Calculated properties

aqueous [CuI(H2O)3] (tetrahedral, singlet) was studied in B3LYP-D4/C-PCM with 12 explicit outer waters, where its mean Cu–I bond distance equals 2.574 angstrom, its average Cu–OH₂ bond length equals 2.201 angstrom, its number of hydrogen bonds donated to outer-sphere water molecules equals 6 and its number of H-bonds accepted from outer-shell waters equals 6.